Simulation summary

At the HSE06 hybrid DFT level, In3Bi3TeSe5 (space group Cm) (remark: doubtful: the k-mesh, or the interpolation on it, may be too coarse) shows a mixing enthalpy with respect to R3m InBiTe2 and R3m InBiSe2 of 7.039 meV per atom.

According to DFT-LDA, In3Bi3Te5Se (space group Cm) (remark: doubtful: it includes the strain energy of another functional's geometry) has a mixing enthalpy with respect to R3m InBiTe2 and R3m InBiSe2 of 8.771 meV per atom.